AlVO3 (P-1) | r2SCAN+U | net moment: 0.00 μB per atom
Sr2FeAuS4 (Cmc21) | r2SCAN | energy of formation: -1.35 eV per atom